DFT results

[HSE06 on r²SCAN+rVV10 geometries] polar orthorhombic (Pca21) Hf0.5Zr0.5O2 with Ce on 12.5% of the cation sites, (111) film at +2% biaxial strain, one quasi-random Hf14Zr14Ce4O64 cell, lowest unconstrained path found for polarization reversal in 32 formula units (remark: not checked against measurements): switching barrier = 15.8 meV per formula unit